Simulation summary

α-cristobalite SiO<sub>2</sub>(101) with 4.9 NH<sub>2</sub> per nm², etch step (*O)3Si(OH) + H2O(g) + H2O(g) → (*O)2Si(OH)2 + *OH + H2O(g) (H2O breaking the Si-O back bond, with a second H2O as the proton's relay), 1.63 nm² cell / rev-vdW-DF2//r²SCAN+rVV10 (remark: not checked against measurements; the surface is metastable, as it has a lower form) / combined adsorption energy E<sub>ads</sub> of both molecules in the pre-reaction complex (negative if favourable) -1.09 eV / overall reaction energy (isolated reactants to isolated products) 0.58 eV / ΔE on going from isolated reactants to isolated products at the preferred site among those tested -0.05 eV / final-state energy relative to the separated reactants (products still adsorbed) 0.21 eV
gas-phase conversion of Ta(OH)<sub>3</sub>Cl<sub>2</sub> to Ta(OH)<sub>4</sub>Cl via protonolysis by H<sub>2</sub>O with release of HCl / transition-state theory with Eckart tunneling on PW6B95-D3(BJ)//ωB97X-D3(BJ) (remark: the same calculation in ωB97M-V missed its lab check on rates) / decadic logarithm of the reaction rate constant in cm³ per molecule per second at 100 °C in the high-pressure limit -15.1 / decadic logarithm of the reaction rate constant in cm³ per molecule per second at 200 °C in the high-pressure limit -14.7 / decadic logarithm of the reaction rate constant in cm³ per molecule per second at 300 °C in the high-pressure limit -14.5 / decadic logarithm of the reaction rate constant in cm³ per molecule per second at 400 °C in the high-pressure limit -14.2